1. Cu atom dissolved interstitially in amorphous HfSiO4, ensemble mean over amorphous models, lowest-energy site in each: HSE06 on r²SCAN geometries (remark: not checked against measurements; a learned potential made the glass; a charge between them is left out, as it didn't stay on the guest) transition level above valence band (+1/-1) 4.57 eV
2. cristobalite-like GeSe2 (#122), interstitial boron atom (B_i): DD-RSH-CAM (remark: a lower state may be missing; the guest may have taken a host atom's site; this method missed its lab check) transition level above valence band (+2/+1) 0.68 eV, transition level below conduction band (+2/+1) 2.20 eV, transition level above valence band (+1/0) 1.31 eV, transition level below conduction band (+1/0) 1.57 eV
3. O substitutional at the Bi site of freestanding single-layer BiOCl: dielectric-dependent range-separated hybrid r²SCAN (remark: such values missed their lab check) transition level above valence band (0/-1) 1.26 eV, transition level below conduction band (0/-1) 3.67 eV, transition level relative to the vacuum level (0/-1) -7.54 eV, transition level above valence band (-1/-2) 2.88 eV, transition level below conduction band (-1/-2) 2.05 eV, transition level relative to the vacuum level (-1/-2) -5.92 eV
4. cubic Dy2O3 (#206), lanthanum replacing dysprosium (LaDy), at the 8a Wyckoff position with 6 O nearest neighbours, average distance 2.28 Å: DD-RSH-CAM (remark: less sure for a partly filled d or f shell; the host's gap may be too wide) transition level above valence band (0/-1) 6.28 eV, transition level below conduction band (0/-1) 0.46 eV
5. hexagonal BN, scandium replacing boron (ScB): r²SCAN+rVV10 with HSE06 band edges + a polaron self-interaction correction (remark: less sure for a partly filled d or f shell; may be too deep; the host's gap may be too narrow) transition level above valence band (+1/0) 0.89 eV, transition level below conduction band (+1/0) 4.63 eV
6. β-Si3N4, interstitial boron atom (B_i): G0W0@r²SCAN + r²SCAN relaxation energies (remark: a lower state may be missing; an unsure finite-size correction; the host's gap may be too narrow; not converged with the cell's size; not checked against measurements) transition level above valence band (+3/+2) 1.47 eV
7. alpha-quartz GeO2 (P3121), interstitial Mo: r²SCAN with HSE06 band edges (remark: a lower state may be missing; less sure for a partly filled d or f shell; an unsure finite-size correction; the host's gap may be too narrow) transition level above valence band (+5/+4) 1.18 eV, transition level below conduction band (+5/+4) 4.31 eV, transition level above valence band (+4/+3) 1.54 eV, transition level below conduction band (+4/+3) 3.94 eV, transition level above valence band (+3/+2) 2.95 eV, transition level below conduction band (+3/+2) 2.53 eV
8. low quartz (SiO2), interstitial zinc atom (Zn_i): HSE06 (remark: a lower state may be missing; a charge may not be stable; the host's gap may be too narrow; this method missed its lab check) transition level above valence band (+2/+1) 4.68 eV, transition level below conduction band (+2/+1) 3.13 eV, transition level above valence band (+1/0) 4.77 eV, transition level below conduction band (+1/0) 3.04 eV
9. hexagonal La2O3 (P-3m1), Si on O's site, on the 2d site with 4 La + 3 O neighbours at a mean 2.60 Å: DD-RSH-CAM (remark: r2SCAN misplaces the host's 4f levels; an unsure finite-size correction; a charge may not be stable; the host's gap may be too wide) transition level above valence band (+6/+5) 3.85 eV, transition level below conduction band (+6/+5) 2.43 eV
10. monoclinic HfO2 (#14), rhodium replacing hafnium (RhHf), total spin moment of 1 μB in the 0 charge state and 0 μB in the -1 charge state: HISS (remark: this method missed its lab check) transition level above valence band (0/-1) 2.13 eV, transition level below conduction band (0/-1) 4.44 eV
11. m-ZrO2, cobalt replacing zirconium (CoZr), total spin moment of 4 μB in the +1 charge state and 5 μB in the 0 charge state: r²SCAN (remark: the same atoms are lower as another defect; the spin is unsure; the host itself traps this carrier about as well; this method missed its lab check) transition level above valence band (+1/0) 0.08 eV, transition level below conduction band (+1/0) 4.07 eV
12. N on O's site in amorphous InGaZnO4 (cooled at 3 K/ps), at an O site originally bonded to Zn at 1.98 Å, In at 2.15 Å, In at 2.17 Å, In at 2.19 Å: r²SCAN (remark: a learned potential made the glass; not checked against measurements, and a related check on crystals missed; one site in one model) transition level above valence band (+1/-1) 0.82 eV